Simulation summary

α-cristobalite SiO₂(101) surface with a single-silanol density of 4.9 nm⁻², reaction O-Hf(C5H5)2Me* + H2O → O-Hf(C5H5)2(OH)* + CH4 (co-reactant's ligand exchange; following O-H* + HfCp2Me2 → O-Hf(C5H5)2Me* + CH4; the grafted Hf is bonded to one O of the surface), 1.63 nm² cell / transition-state theory on RPBE//r2SCAN+rVV10 (remark: r2SCAN+rVV10 missed its lab check on barriers; the saddle may be that of another motion) / log10 r (r in s⁻¹ per free site), from the gas phase at 1 Torr and 100 °C: -9.3 / log10 r (r in s⁻¹ per free site), from the gas phase at 1 Torr and 200 °C: -6.9 / log10 r (r in s⁻¹ per free site), from the gas phase at 1 Torr and 300 °C: -5.3 / log10 r (r in s⁻¹ per free site), from the gas phase at 1 Torr and 400 °C: -4.2 / log k (base 10, s⁻¹) referenced to the adsorbed state, T = 100 °C: -1.5 / log k (base 10, s⁻¹) referenced to the adsorbed state, T = 200 °C: 1.6